Computed values

thermal atomic layer deposition of iridium on the Ir(111) surface with Ir(Me-amd)(CO)2 followed by O2 and then H2 (doses: 10 Pa for 2 s then 100 Pa for 10 s then 100 Pa for 10 s, with 5 s purges, Me-amd: N,N'-dimethylacetamidinate) was studied in a mean-field microkinetic model on r²SCAN+rVV10//rev-vdW-DF2 (worse than guessing on published processes) (remark: this model missed its lab check; the model has no sink for the precursor's carbon, so any that stays limits growth; no growth of Ir; that may be false, as this functional puts deposition too far uphill; not yet steady), where its net growth per cycle of iridium at a deposition temperature of 100 °C equals 0.019 atoms/nm². thermal ALD of IrSi on Si-terminated IrSi(011) (axes b < a < c) from Ir(CH2CHCH2)3, then SiH2I2 (doses: 10 Pa for 2 s then 100 Pa for 10 s, with 5 s purges) was studied in a mean-field microkinetic model on RPBE//rev-vdW-DF2 (worse than guessing on published processes) (remark: this model missed its lab check; growth from the precursor alone may be false; the model has no sink for the precursor's carbon, so any that stays limits growth; some by-products' volatility is assumed; no growth of IrSi; that may be false, as this functional puts deposition too far uphill), where its net growth per cycle of iridium at a deposition temperature of 300 °C equals 0.00 atoms/nm², its net growth per cycle of silicon at a deposition temperature of 300 °C equals 0.00 atoms/nm², its net growth per cycle of iridium at a deposition temperature of 400 °C equals 0.00 atoms/nm² and its net growth per cycle of silicon at a deposition temperature of 400 °C equals 0.00 atoms/nm².